Calculations on the carbon-oxygen pair (C_Si–O_C) in zinc-blende SiC (energetically preferred configuration in each charge state) with HSE06 hybrid DFT (remark: not checked against measurements) yield a relaxation volume of the defect with charge +1, electron chemical potential at the VBM of -8.3 Å^3, a ΔV_rel (q = +1, EF = EC) of -8.7 Å^3, a slope of defect formation energy vs. (001) biaxial tensile strain, charge state +1, Fermi level at VBM of 159 meV/%, a strain sensitivity of the defect formation energy under [110] uniaxial tensile stress, signed minimum over orientations (q = +1, Fermi level at VBM) of -5 meV/% and a formation energy change per unit tensile strain under [110] uniaxial stress, highest value over orientations, q = +1, EF at the valence band maximum of 173 meV/%.

Calculations on a vacant zirconium site (Va_Zr) in ordered Hf0.5Zr0.5O2 [Pc] (chemically ordered alloy, most stable configuration at every charge state) with DD-r²SCAN (remark: not checked against measurements) yield a relaxation volume of the defect with charge -4, electron chemical potential at the VBM of 10.1 Å^3, a ΔV_rel (q = -4, EF = EC) of 1.4 Å^3, a slope of defect formation energy vs. (001) biaxial tensile strain, charge state -4, Fermi level at VBM of -124 meV/% and a strain derivative of the defect formation energy under uniaxial tension along [100], charge state -4, Fermi level at the VBM of 45 meV/%.

With HSE06 hybrid DFT, we obtain for the molybdenum interstitial (Mo_i) in α-GaN (energetically preferred configuration in each charge state) (remark: not checked against measurements) a relaxation volume of the defect with charge +3, electron chemical potential at the VBM of 18.9 Å^3, a ΔV_rel (q = +3, EF = EC) of 37.2 Å^3, a slope of defect formation energy vs. (001) biaxial tensile strain, charge state +3, Fermi level at VBM of -470 meV/%, a strain sensitivity of the defect formation energy under [100] uniaxial tensile stress, signed minimum over orientations (q = +3, Fermi level at VBM) of -169 meV/% and a formation energy change per unit tensile strain under [100] uniaxial stress, highest value over orientations, q = +3, EF at the valence band maximum of -155 meV/%.

Calculations on iron on the aluminum site (Fe_Al) in sapphire (Al2O3) (energetically preferred configuration in each charge state) with HSE06 hybrid DFT (remark: not checked against measurements) yield a relaxation volume of the defect with charge +1, electron chemical potential at the VBM of 0.5 Å^3 and a ΔV_rel (q = +1, EF = EC) of 8.7 Å^3.

With RPBE, we obtain for aluminum on the nickel site (Al_Ni) in MnP-type NiSi [Pnma] (remark: not checked against measurements) a V_rel of 7.5 Å^3, a biaxial strain coefficient of the formation energy, (001) plane, tensile strain positive of -109 meV/% and a dE_f/dε (uniaxial stress ∥ [100], tensile ε > 0) of 2 meV/%.

Calculations on the phosphorus-oxygen pair (P_Si–O_i) in β-Si3N4 (energetically preferred configuration in each charge state) with r2SCAN meta-GGA (remark: not checked against measurements) yield an Ω_rel at q = 0 of 2.2 Å^3.

With r2SCAN meta-GGA, we obtain for the zirconium-hydrogen pair (Zr_Al–H_i) in wurtzite AlN (energetically preferred configuration in each charge state) (remark: the pair may not be bound; not checked against measurements) a relaxation volume of the defect with charge +2, electron chemical potential at the VBM of 11.1 Å^3, a ΔV_rel (q = +2, EF = EC) of 24.6 Å^3, a slope of defect formation energy vs. (001) biaxial tensile strain, charge state +2, Fermi level at VBM of -73 meV/%, a strain sensitivity of the defect formation energy under [100] uniaxial tensile stress, signed minimum over orientations (q = +2, Fermi level at VBM) of -28 meV/% and a formation energy change per unit tensile strain under [100] uniaxial stress, highest value over orientations, q = +2, EF at the valence band maximum of -25 meV/%.

Calculations on the germanium-vacancy pair (Ge_Cu–Va_Cu) in fcc Cu (at the lowest point of the migration energy curve) with r2SCAN meta-GGA (remark: a rival form or path lies close; the same calculation in PBEsol missed its lab check) yield a V_rel of -0.9 Å^3.

Calculations on Sc on Si's site in α-quartz SiO2 [P3221] (in its lowest form at each charge) with r2SCAN meta-GGA (remark: not checked against measurements) yield a relaxation volume of the defect with charge -1, electron chemical potential at the VBM of 22.1 Å^3, a ΔV_rel (q = -1, EF = EC) of 7.2 Å^3, a slope of defect formation energy vs. (001) biaxial tensile strain, charge state -1, Fermi level at VBM of -100 meV/%, a strain sensitivity of the defect formation energy under [100] uniaxial tensile stress, signed minimum over orientations (q = -1, Fermi level at VBM) of -67 meV/% and a formation energy change per unit tensile strain under [100] uniaxial stress, highest value over orientations, q = -1, EF at the valence band maximum of 9 meV/%.

With GGA-PBEsol, we obtain for silver on a lattice site (Ag_Nb) in Nb [Im-3m] (remark: this method missed its lab check) a V_rel of -1.1 Å^3.

With HSE06 hybrid DFT, we obtain for the chlorine-vacancy pair (Cl_O–Va_O) in zircon-type HfSiO4 (at the lowest point of the migration energy curve) (remark: a rival form or path lies close; not checked against measurements) a relaxation volume of the defect with charge +3, electron chemical potential at the VBM of 10.5 Å^3 and a ΔV_rel (q = +3, EF = EC) of 22.4 Å^3.

With GGA-PBEsol, we obtain for Nb on Ir's site in fcc Ir [Fm-3m] (remark: this method missed its lab check) a V_rel of 2.6 Å^3, a biaxial strain coefficient of the formation energy, (111) plane, tensile strain positive of -93 meV/% and a dE_f/dε (uniaxial stress ∥ [100], tensile ε > 0) of -27 meV/%.